Simulation summary

formula, space group, case, functional, remark, vacuum work function [eV]
NbPt3, Pmmn, "(100) surface, 4.6 Å film", r²SCAN, -, 5.3
(100)-oriented CuNiRhTa surface, "I-4m2, tetragonal", 5.7 Å film, HSE12s, -, 4.5
(0001)-oriented RhRu2 surface, "P-3m1, trigonal", 12.8 Å film, GGA-PBEsol, -, 5.2
(100)-oriented Pt8Hf surface, "I4/mmm, tetragonal", 16.8 Å film, r²SCAN, -, 5.2
Ba3Sr, Cmcm, "(001) surface, 3.4 Å film", r²SCAN, doubtful, 2.2
(11-20)-oriented VTa3N4 surface, "P-6m2, hexagonal", 5.8 Å film, HSE06, "doubtful: the k-mesh, or the interpolation on it, may be too coarse", 4.3
BaCd, -, "(110) film, about 9 Å thick, with Y for the outermost Ba", LDA, -, 3.6
(11-20)-oriented Sn2SrGe2 surface, "P-3m1, trigonal", 9.6 Å film, MS0, -, 3.8
ZnNi2Sc2, -, "(010) thin film, about 8 Å thick (on the ordered crystal's own axes), with Co for the outermost Ni", HISS, -, 3.6
(010)-oriented La4Br5Cl surface, "C2/m, monoclinic", 6.0 Å film, GGA-PBEsol, -, 2.8
Sn3VSSe7, "Pm, monoclinic", "ultrathin sheet, 2 layers", LDA, -, 5.8
In2PdSr2, -, "(001) thin film, about 11 Å thick (on the ordered crystal's own axes), with Sn for the outermost In", vdW-DF-cx, -, 3.3
LaIrSbO, P4/nmm, "(100) surface, 6.3 Å film", vdW-DF-C09, -, 3.3
NbV5, P-3m1, "(10-10) surface, 3.7 Å film", AM05, -, 3.5
(100)-oriented InPt2SrSb surface, "P21/m, monoclinic", 9.4 Å film, r2SCAN+SOC, -, 3.9
(010)-oriented MnP-type tungsten phosphide surface, "Pnma, orthorhombic", 4.8 Å film, r2SCAN+SOC, -, 4.7
(101)-oriented Au4Pt surface, "I4/m, tetragonal", 10.3 Å film, GGA-PBEsol, -, 5.3
(110)-oriented half-Heusler SnCoTa surface, -, 10.4 Å film, GGA-PBEsol, -, 4.5
(110)-oriented HfScN2 surface, "P4/mmm, tetragonal", 11.2 Å film, HSE06, doubtful, 1.7
Pt2Ag, -, "(11-20) film, about 12 Å thick ({110} on the underlying cubic axes), with Au for the outermost Ag", GGA-PBEsol, -, 5.3
(10-10)-oriented Ga4CuNi2Y surface, "R-3m, rhombohedral", 5.8 Å film, GGA-PBEsol, "doubtful: the cells may differ in a second way, such as a distortion that only some of them made, so their differences needn't come from the stated change", 4.2
(10-10)-oriented Al4PtSi surface, "R-3m, rhombohedral", 3.7 Å film, GGA-PBEsol, -, 4.6
Ba4PtAg2, C2/m, "(110) surface, 13.5 Å film", r²SCAN, -, 2.4
CoRuNb, -, "(11-20) thin film, about 8 Å thick, with Ni for the outermost Co", r²SCAN, -, 4.8